1. Ba2SrRu3O9 (space group R-3m, rhombohedral): PBEsol (remark: doubtful: the cell and its end members may not have kept one structure) energy of mixing from BaRuO3 and SrRuO3 in the R-3m structure 2.739 meV/atom